First-principles data

| formula | symmetry | system | functional | remark | result |
|---|---|---|---|---|---|
| rhombohedral Cd₂Zn₅S₆Se | R3m, no. 160 | neutral S vacancy (V_S) (site 1 of 6), 42 atoms per supercell | hybrid DFT (HSE06) | - | calculated largest eigenvalue gap in the neighborhood of the Fermi level 1.736 eV; calculated energy separation between the highest filled and lowest empty states 1.736 eV |
| tetragonal KBe₄As₃ | P4/mmm, no. 123 | neutral K vacancy (V_K), 32 atoms per supercell, pure elements as reference | revTPSS | doubtful: it includes the strain energy of another functional's geometry | defect formation energy 1.9 eV |